DFT results

W at the coincidence interface of Ru(0001) with TiN(001), one solute atom per 1.01 nm², matched at 16:11 surface cells, rotated by 4.3°, TiN strained by 3.1% and -0.2%; DFT (PBEsol) (remark: not checked against measurements; an idealized interface, with no sites tried inside the TiN); segregation energy from a substitutional site in bulk Ru (negative if bound) (most stable site): -0.38 eV
Ag at the coincidence interface of Ru(0001) with β-Si3N4(0001), substituting for Ru 0.9 Å from the interface plane, one solute atom per 1.58 nm², matched at 25:3 surface cells, rotated by 30°, Si3N4 strained by 2.6% and 2.6%; DFT (r2SCAN) (remark: not checked against measurements; an idealized interface, with no sites tried inside the Si3N4); segregation energy from a substitutional site in bulk Ru (negative if bound): -0.71 eV
copper at the (11-24)[1-100] symmetric tilt grain boundary in hcp ruthenium, lowest-energy interstitial site, one solute atom per 0.65 nm²; DFT (r2SCAN) (remark: this method missed its lab check); segregation energy from a substitutional site in bulk Ru (negative if bound): -0.08 eV